Simulation summary

DFT-PBEsol gives Ti substituting for Ni at the Σ5 (210)[001] symmetric tilt grain boundary in fluorite NiSi2 (one solute atom per 1.30 nm²) (remark: not checked against measurements) a segregation energy from its most stable form, off the lattice sites beside an empty Ni site, in bulk NiSi2 (negative if bound) (most stable site) of -1.61 eV.